DFT results

HSE06 (partly with r2SCAN force constants) + T-matrix and Boltzmann transport gives O on C's site in 3C-SiC (F-43m) (charge +2, no free-carrier scattering, 1e20 defects/cm³) (remark: the same calculation in r2SCAN missed its lab check on dopants that give free carriers; the defect's scattering is probably a little low) a mean phonon scattering rate at 2 THz due solely to defect-induced IFC changes of 0.14 ns⁻¹, a mean phonon scattering rate at 3 THz due solely to defect-induced IFC changes of 0.96 ns⁻¹, a mean phonon scattering rate at 4 THz due solely to defect-induced IFC changes of 4.9 ns⁻¹, a mean phonon scattering rate at 6 THz due solely to defect-induced IFC changes of 210 ns⁻¹, a mean phonon scattering rate at 8 THz due solely to defect-induced IFC changes of 68 ns⁻¹ and a mean phonon scattering rate at 12 THz due solely to defect-induced IFC changes of 93 ns⁻¹.